DFT results

compound  space group  case  functional  DOS near E$_F$ (about ±0.4 eV) [states/eV per atom]
MgSc$_2$Hf  R$\bar{3}$m  -  r²SCAN  1.127
Ba$_2$Zn$_3$In$_2$  C2/m  $\mathrm{Al_{Zn}}$ defect (4-fold site), 1/12 substitution  optB88-vdW  0.662